α-quartz SiO2 [P3221], Ge on Si's site next to interstitial Li, charge 0, spin 1/2, about C1 symmetry / r²SCAN on HSE06 geometries (remark: this charge is never the stable one) / net spin magnetization summed over all Ge sites: 0.46 electrons / net spin magnetization summed over all Li sites: 0.00 electrons / net spin magnetization summed over all O sites: 0.52 electrons / net spin magnetization summed over all Si sites: 0.01 electrons